DFT results

compound, space group, case, functional, result
LuCo₃, "C2/m, No. 12", "Ni_{Co} defect (site 2 of 3), 1 in every 27 substituted", GGA-PBEsol, unit-cell edge length a 8.382 angstrom; lattice parameter b 4.838 angstrom; unit-cell edge length c 8.398 angstrom; average distance from the dopant site to its 6 nearest neighbors 2.397 angstrom; relative change in volume per atom -0.007 %
Nb₃Au₂, "I4/mmm, No. 139", "La_{Nb} defect (next to 5 Au and 9 Nb), 1 in every 15 substituted", r²SCAN, unit-cell edge length a 3.441 angstrom; unit-cell edge length c 15.44 angstrom; average distance from the dopant site to its 14 nearest neighbors 3.160 angstrom; relative change in volume per atom 3.357 %